At the r2SCAN+rVV10 level, a two-dimensional structure of PbCdSn₂S₄ (space group Pm, #6) (2 monolayers) (remark: doubtful: the gap is so narrow that the bands may be crossed or inverted) shows a theoretical smallest direct gap of 0.155 eV.